Computed values

| formula | space group | method | cell volume per atom [Å^3/atom] |
|---|---|---|---|
| K<sub>2</sub>CaCd<sub>2</sub>Te<sub>4</sub> | C2/m | DFT (PBEsol) | 33.5 |